Q: What does r2SCAN meta-GGA give for a neutral Al vacancy (next to 3 N and 1 P) in In2Al2N3P in Pm (32-atom cell)?
A: The density of states within about 0.4 eV of the Fermi level is 0.239 states/eV per atom.